Calculated properties

CrFeB2 (112) (space group Pmc21, #26) by DFT (PBEsol) -> surface energy per unit area 3.16 J m-2
ZrIr2Pt (111) (space group P4/mmm, #123) by r2SCAN meta-GGA -> surface energy per unit area 2.49 J m-2
GdIBr (space group P63mc), (10-15) surface by r²SCAN+rVV10 (remark: may be polar) -> surface energy per unit area 0.44 J m-2
Hf3SiC2 (space group P63/mmc), (10-11) surface by r2SCAN meta-GGA -> surface energy per unit area 2.30 J m-2
V6Sn2C (10-10) (space group P-3m1, #164) by DFT (PBEsol) -> surface energy per unit area 1.65 J m-2
AgMn2InTe4 (101) (space group I-42m, #121) by r²SCAN+rVV10 -> surface energy per unit area 0.54 J m-2
PbSn2 (310) (space group C2/m, #12) by r2SCAN meta-GGA -> surface energy per unit area 0.55 J m-2
Sc2GeSb2S8 (100) (space group C2/m, #12) by r²SCAN+rVV10 -> surface energy per unit area 0.26 J m-2
NbV5Au2 (space group P-4m2), (001) surface by r2SCAN meta-GGA -> surface energy per unit area 2.28 J m-2
TaNb4Mn4P4 (211) (space group I4/m, #87) by r2SCAN meta-GGA -> surface energy per unit area 2.11 J m-2
Pt2Al3Si (0001) (space group R3m, #160) by r2SCAN meta-GGA -> surface energy per unit area 1.18 J m-2
rock-salt VH (space group Fm-3m), (210) surface by r2SCAN meta-GGA -> surface energy per unit area 1.69 J m-2
orthorhombic beryllium silicon nitride (320) by r2SCAN meta-GGA (remark: may be polar) -> surface energy per unit area 2.67 J m-2
Y3ThSbO5 (103) (space group Imm2, #44) by r2SCAN meta-GGA -> surface energy per unit area 0.93 J m-2
Hf2ZrTaFe8 (20-21) (space group P3m1, #156) by r2SCAN meta-GGA -> surface energy per unit area 2.60 J m-2
Mo2MnIr9 (10-11) (space group R-3m, #166) by r²SCAN+rVV10 -> surface energy per unit area 3.36 J m-2